DFT results

rev-vdW-DF2 predicts that the loss of one H atom from adsorbed CCHCH2CO to the Ru(0001) surface, leaving CCHCHCO* and H* has a r(C···H) of the scissile bond in the transition structure of 1.52 Å, a ν‡ (magnitude of the imaginary frequency, fixed slab) of 833 cm^-1, a net charge on the adsorbate at the saddle point (Bader partitioning) of -1.08 e and a zero-point vibrational energy correction to the forward reaction barrier of -0.13 eV.